DFT results

gas-phase ligand exchange Rh(hfac)(CO)2 + SiH2I2 → RhI(CO)2 + SiH2IOC(CF3)(CHC(CF3)(O)), hfac: hexafluoroacetylacetonate by ωB97X-D3(BJ) → reacting Rh-O bond length in reactant 1 2.05 Å, Rh–O Mayer bond order in the first reactant (reacting bond) 0.74, net charge on the Rh atom in reactant 1 by Hirshfeld partitioning 0.25 e, Si–I interatomic distance for the bond undergoing reaction in the second reactant 2.41 Å, Si–I Mayer bond order in the second reactant (reacting bond) 1.18, Hirshfeld charge at the Si center of the second reactant 0.24 e
transition state of the gas-phase ligand exchange Rh(hfac)(CO)2 + AlH(CH3)2 → RhH(CO)2 + Al(hfac)(CH3)2, singlet path, step 2 of 2; hfac: hexafluoroacetylacetonate by ωB97X-D3(BJ) → length of the Rh–O bond that is cleaved in the reaction 2.09 Å, Mayer bond index of the Rh-O bond that the reaction cleaves 0.19, length of the Al–H bond that is cleaved in the reaction 1.96 Å, Mayer bond index of the Al-H bond that the reaction cleaves 0.23, r(Rh–H) for the bond made in the reaction 1.62 Å, MBO of the Rh–H bond that forms in the reaction 0.65